Calculated properties

When H abstraction from HCOOH* to give COOH* and H* on Ru(0001) bearing 1.3 PhEt per nm² (1.59 nm² cell, PhEt: ethylbenzene) is calculated with rev-vdW-DF2 (remark: not checked against measurements), the ΔE of reaction with adsorbates at infinite separation is -1.09 eV.

When SiCl4 adsorbed on hydroxylated tetragonal SrTiO3(001), SrO-terminated, with 3.3 OH bridging two Sr and 3.3 lattice OH per nm² (coverage 0.83 per nm², intact) is calculated with r2SCAN+rVV10 (remark: not checked against measurements; the real surface's reconstruction is left out; the surface is metastable, as it has a lower form; at best metastable, as a reacted form is lower in r2SCAN+rVV10; a bond of the surface opens), the adsorption energy E_ads (negative = exothermic) is -2.94 eV.

We ran DFT (r2SCAN) on N on Se's site next to P on Se's site in 2H-WSe2 (space group P63/mmc) (2H polytype, at the measured lattice, charge 0) (remark: such values missed their lab check, which had only other elements) and found that its initial-state chemical shift of the tungsten 4f binding energy for one atom 3.5 Å from the centre of the defect, referenced to the perfect lattice is 0.10 eV, its initial-state chemical shift of the selenium 3d binding energy for one atom 3.5 Å from the centre of the defect, referenced to the perfect lattice is -0.16 eV, its initial-state chemical shift of the tungsten 4f binding energy for one atom 3.6 Å from the centre of the defect, referenced to the perfect lattice is -0.17 eV, its initial-state chemical shift of the selenium 3d binding energy for one atom 4.0 Å from the centre of the defect, referenced to the perfect lattice is -0.11 eV, its mean initial-state Se 3d binding energy shift of 2 atoms at 4.3 Å from the defect centre, relative to the pristine crystal is -0.06 eV and its Se 3d binding energy shift from the defect-free crystal in the initial-state approximation, for one atom 4.4 Å from the defect centre (lower value of 2 site types at this distance) is -0.08 eV.

When oxygen substituting for nitrogen at the 180-degree domain wall on (10-10) in wurtzite AlN (the zigzag inversion boundary IDB*, charge +1, one defect per 185 Å² of wall, wall moving held flat) is calculated with r2SCAN+rVV10 (remark: not checked against measurements), the clean-wall barrier for an equal wall area is 6.034 eV.

When N on O's site next to P on Si's site in α-quartz SiO2 (space group P3221) (charge +1, spin 1/2, about C1 symmetry, nucleus: O with 1 P at 1.53 Å and 1 Si at 1.67 Å, 2.52 Å from the atom with the most spin) is calculated with r2SCAN on HSE06 geometries, the C_Q(¹⁷O) is -6.98 MHz and the spin density integrated over the atom's Voronoi cell is 0.046 electrons.

When a Si atom (in C6H19N3Si; bonded to 3 N, and to O of the surface) of reacted SiH(NMe2)3 (rearranged) on Ir(111) surface with a 1/4 ML (2×2) oxygen overlayer in fcc hollow sites (coverage 0.98 per nm²) is calculated with PBEsol ΔSCF on r2SCAN+rVV10 geometries (remark: its lab check passed, but had no case like this; other products may be lower; the hole is probably overscreened in this small cell), the Si 2p3/2 BE (vs. E_F, one-point calibration to experiment) is 101.84 eV.

We ran CCSD(T)//ωB97X-D3(BJ) on the gas-phase dissociative electron attachment e⁻ + SnMe3(NH2) → SnMe2(NH2) + CH3⁻ (remark: not checked against measurements) and found that its thermodynamic threshold energy at 0 K is 2.85 eV.

We ran rev-vdW-DF2 with HSE06 band edges on P on Hf's site in HfO2 (space group Pca21) (with the pure elements as reservoirs) (remark: not checked against measurements) and found that its formation energy with the Fermi level at midgap is 7.11 eV and its lowest-formation-energy charge state at midgap is -1 e.

We ran DFT (r2SCAN) on missing oxygen atom in amorphous Ga-Zn oxide with an Ga-to-Zn atomic ratio of 1:2 (156-atom sample no. 6) (remark: a learned potential made the glass; not checked against measurements; the RPA puts such levels lower in energy; corrected for the glass's own relaxation) and found that its thermodynamic (+2/0) level measured downwards from the conduction band minimum, with the site optimized separately for each charge state is 0.10 eV.

When gaseous ZrI4 (name: zirconium tetraiodide) is calculated with ωB97X-D3(BJ), the distance between the central Zr atom and a coordinating I atom is 2.636 angstrom, the minimum I-Zr-I angle is 109 ° and the θ_max(I–Zr–I) is 110 °.

When the reaction Si-H* + WF6 → Si-WF5* + HF (ligand exchange on a hydrogen-ended surface) on Si0.5Ge0.5 (100) (2x1, H termination, 1 H/dimer atom) (1.22 nm² cell) is calculated with HSE06-D3(BJ)//r2SCAN+rVV10 with a ωB97M-V cluster correction (remark: not checked against measurements; one random arrangement of the alloy), the precursor-state adsorption energy before reaction (negative = bound) is -0.39 eV, the E(separated products) − E(separated reactants) is 0.78 eV, the product-complex energy relative to the separated reactants (products adsorbed, not yet desorbed) is 0.64 eV and the desorption energy of the gaseous product is 0.14 eV.

When centrosymmetric orthorhombic (Pbcn) Hf0.5Zr0.5O2 with Ga dopants on 6.25% and Ta dopants on 6.25% of the metal sites (stress-free, one quasi-random Hf14Zr14Ga2Ta2O64 cell) is calculated with DFT (PBEsol) (remark: not checked against measurements), the energy difference from the polar Pca2_1 phase, E − E(Pca2_1) is 54.0 meV per formula unit.

We ran DLPNO-CCSD(T)/CBS//B3LYP-D4 plus ωB97M-V/SMD solvation on the aqueous cleavage of the Si-O bond of Si(OSiH3)(OH)2-OSiH3 (a cluster model of SiO2) by HF (no further explicit waters, etchant at 1 mol/L, associative path) (remark: this method missed its lab check; the change with temperature is unreliable) and found that its log10 of the Eyring rate constant per bond (s⁻¹) at 80 °C and 1 M etchant is -4.6.

When an O atom (bonded to 4 In; 3.14 Å from the defect) at an O vacancy (charge 0; the missing O was bonded to 2 In and 2 Zn; nearest metals Zn at 1.6 Å, Zn at 1.8 Å, In at 1.9 Å, In at 2.8 Å and Zn at 2.9 Å) in amorphous oxide of In and Zn in the atomic ratio 1:3 is calculated with DFT (r2SCAN) (remark: such values missed their lab check; a learned potential made the glass), the NQCC C_Q for ¹⁷O is -1.86 MHz and the EFG tensor asymmetry is 0.78.

When an isolated pair of neutral Cu and Re atoms (lowest electronic state found, classical scattering by the repulsive part of the potential, by centre-of-mass energy) is calculated with scalar-relativistic r2SCAN (remark: not checked against measurements), the cross section for momentum transfer at an energy of 100 eV is 4.20 Å², the cross section for momentum transfer at an energy of 300 eV is 2.73 Å², the cross section for momentum transfer at an energy of 1000 eV is 1.59 Å² and the cross section for momentum transfer at an energy of 3000 eV is 0.901 Å².

We ran HSE06-D3(BJ)//r2SCAN+rVV10 on the reaction O-H* + SiH2(NEt2)2 → O-SiH2(NEt2)* + HNEt2 (first ligand exchange) on hydroxylated monoclinic-phase ZrO2 (-111), bridging OH site density 4.5 per nm² (1.33 nm² cell) (remark: not checked against measurements; the by-product is still bonded) and found that its product-complex energy relative to the separated reactants (products adsorbed, not yet desorbed) is -1.90 eV and its desorption energy of the gaseous product is 1.06 eV.